First-principles data

Q: What does LDA give for Cs2Ge2ICl2Br3 (P1)?
A: The excess enthalpy over a mechanical mixture of Cm Cs2Ge2Cl3Br3 and Cm Cs2Ge2I3Br3 is 7.592 meV/atom.